{"compound": "CoP2O7", "space_group": "P21/c", "method": "r2SCAN+U", "bulk modulus [GPa]": 88}
{"compound": "W2Si(131)", "space_group": "Fddd", "method": "r2SCAN+rVV10", "work function [eV]": 4.41}
{"compound": "CuRuO4", "space_group": "Pnc2", "method": "r2SCAN meta-GGA", "ratio of the second-greatest to the greatest of the three principal plasma energies": 0.67, "share of sunlight that a flat surface absorbs [%]": 43, "transmittance of daylight through a film 10 nm thick [%]": 41, "plasmonic quality −ε1/ε2 at 633 nm": 0.54, "reflectance at 633 nm [%]": 60, "contrast of the reflectance between polarisations at 633 nm [points]": 9}
{"compound": "perovskite CaMnO3", "space_group": "Pnma", "method": "Boltzmann equation in the hybrid HSE06", "share of the lattice thermal conductivity that is tunnelling between modes at 300 K by the Boltzmann equation in HSE06 [%]": 8.60, "mean width of the phonons, as a share of their frequency, at 300 K by the Boltzmann equation in HSE06 [%]": 1.72}
{"compound": "Ra2IrO5", "space_group": "Pnma", "method": "r2SCAN meta-GGA", "free path beyond which half of the heat is carried at 300 K by the Boltzmann equation in r2SCAN [nm]": 19.8, "share of the heat-carrying phonons' scattering that is by four-phonon collisions at 300 K by the Boltzmann equation in r2SCAN [%]": 6.8}
{"compound": "CsSb2S4", "space_group": "P-1", "method": "r2SCAN+rVV10", "static dielectric constant": 20.1}
{"compound": "BiIn4Te3", "space_group": "I4/mmm", "system": "wavelength: 633, thickness: 10", "method": "r2SCAN+rVV10", "least plasma energy over polarisations [eV]": 5.85, "ratio of the second-greatest to the greatest of the three principal plasma energies": 1, "reflectance at 633 nm [%]": 51, "plasmonic quality −ε1/ε2 at 633 nm": 0.00, "lightness L*": 78, "redness a*": -1}
{"compound": "orthorhombic ZnSnN2", "space_group": "Pna2_1", "method": "Boltzmann equation in the hybrid HSE06", "share of the lattice thermal conductivity that is tunnelling between modes at 300 K by the Boltzmann equation in HSE06 [%]": 0.55, "ratio of the best direction's lattice thermal conductivity to the worst's at 300 K by the Boltzmann equation in HSE06": 1.08, "lattice thermal conductivity in its worst direction at 300 K by the Boltzmann equation in HSE06 [W/(m K)]": 44.26, "mean width of the phonons, as a share of their frequency, at 300 K by the Boltzmann equation in HSE06 [%]": 0.43, "mean lattice thermal conductivity at 300 K by the Boltzmann equation in HSE06 [W/(m K)]": 45.94, "mean lattice thermal conductivity in HSE06 at 300 K in grains of 20 nm [W/(m K)]": 7.45}
{"compound": "La4Nb3VO16", "space_group": "P-4", "method": "r2SCAN+rVV10", "largest acousto-optic figure of merit for longitudinal sound [10⁻¹⁵ s³/kg]": 2.31, "largest Brillouin figure n⁷p²/ρv [10⁻⁹ m² s/kg]": 138.5, "change of the mean refractive index with pressure [10⁻³ per GPa]": 4.58}
{"compound": "TbTiO3F", "space_group": "P2_1/c", "method": "HSEsol", "remark": "4f levels left out", "theoretical band gap [eV]": 5.01}
{"compound": "NiAs-type BeTe", "method": "r2SCAN meta-GGA", "formation energy [eV/atom]": 0.09}
{"compound": "SrRhBi", "space_group": "P21/c", "system": "(10-1) surface", "method": "r2SCAN meta-GGA", "work function [eV]": 3.20}